formula, space group, functional, remark, energy relative to the I4mm ordering [meV atom⁻¹]
KRb₃Li₄Te₄, "Pmm2, no. 25", r2SCAN+rVV10+SOC, doubtful: it includes the strain energy of another functional's geometry, -0.288